Simulation summary

When Ga on Ti's site next to interstitial H in rutile TiO2 in P42/mnm (charge -1, spin 1/2, about C1 symmetry, nucleus: Ti with 6 O at 1.95 to 2.04 Å, with the most spin) is calculated with hybrid DFT (HSE06) (remark: not checked against measurements), the e²qQ/h of ⁴⁷Ti is 24.7 MHz and the asymmetry parameter η is 0.06.

We ran transition-state theory on HSE06-D3(BJ) on r2SCAN+rVV10 geometries on a single Ar atom on suspended graphene containing a Stone–Wales defect (remark: not checked against measurements; bonds of the sheet break open; rough, by a factor of ten or more; no tunnelling) and found that its log10(rate/s⁻¹) for single-pore barrier crossing from the gas (p = 1 bar, T = 25 °C) is -242.3 and its log10(rate/s⁻¹) for single-pore barrier crossing from the gas (p = 1 bar, T = 400 °C) is -104.2.

We ran DFT (r2SCAN) on vacancy-assisted Ga migration in Ni2Al3 in P-3m1, No. 164 (on Al's site, paired with a vacancy of Al) and found that its Bader atomic charge of gallium in the transition-state configuration is -0.03 e, its magnetic moment of Ga at the transition state is 0 Bohr magnetons, its saddle-point relaxation volume is -2.5 Å3, its shortest Ga-Ni interatomic distance at the saddle point is 2.43 Å and its shortest Ga-Al interatomic distance at the saddle point is 2.71 Å.

When C incorporated on the O sublattice paired with N incorporated on the O sublattice in ferroelectric orthorhombic hafnia (charge 0, spin 1/2, on the O site with 4 Hf at a mean 2.18 Å and the O site with 4 Hf at a mean 2.18 Å, about C1 symmetry, nucleus: N with 1 C at 1.45 Å and 4 Hf at 2.13 to 2.53 Å, part of the defect, 1.45 Å from the atom with the most spin) is calculated with DD-PBE0 on HSE06 geometries (remark: the electron may be partly the host's own; the sign means little, as η is near 1), the ¹⁴N nuclear quadrupole coupling constant is -2.72 MHz.